According to r2SCAN, the nearest metal to an H on metal at an O vacancy holding one H (charge -1; with two electrons trapped on metals) in amorphous indium gallium zinc oxide with an atomic ratio of In:Ga:Zn = 1:2:1 (remark: such values missed their lab check; a learned potential made the glass; some sites may ionize in a larger cell; some sites aren't minima in HSE06; some sites include a lasting rearrangement of the glass; most sites are probably less stable than at charge +1) has an average absolute value of e²qQ/h (C_Q) for ⁷¹Ga at 15 such sites occupied by gallium of 19.6 MHz, an absolute ⁷¹Ga C_Q (lowest of 15 sites where that metal is Ga) of 7.9 MHz, a maximum absolute ⁷¹Ga quadrupolar coupling constant C_Q among 15 sites where that atom is Ga of 34.2 MHz, a SD (1σ) of absolute ⁷¹Ga C_Q values (15 Ga sites) of 7.5 MHz, an average absolute C_Q of ⁷¹Ga, 9 sites with 3 O and 1 H neighbours of 21.3 MHz and an average absolute C_Q of ⁷¹Ga, 6 sites with 4 O and 1 H neighbours of 16.9 MHz.

According to r2SCAN, a metal with a share of the trapped electrons at an O vacancy (charge 0) in amorphous indium gallium zinc oxide with an atomic ratio of In:Ga:Zn = 2:1:2 (remark: such values missed their lab check; a learned potential made the glass; some sites may ionize in a larger cell; some sites include a lasting rearrangement of the glass) has a maximum absolute ⁷¹Ga quadrupolar coupling constant C_Q among 16 sites where that atom is Ga of 34.6 MHz, a SD (1σ) of absolute ⁷¹Ga C_Q values (16 Ga sites) of 6.0 MHz and a site-averaged size of the nuclear quadrupole coupling constant C_Q of ⁷¹Ga over 13 sites with 3 O neighbors of 17.7 MHz.